r²SCAN run on Ti2PdCu2 (P4/nmm) finished: mean Bader charge (Ti) = 1.17 e, mean Bader charge (Pd) = -1.03 e, mean Bader charge (Cu) = -0.62 e
r²SCAN run on YAu3 (P6_3/mmc) finished: reflectance (450 nm) = 41 %, reflectance (550 nm) = 61 %, reflectance (633 nm) = 73 %, reflectance (650 nm) = 74 %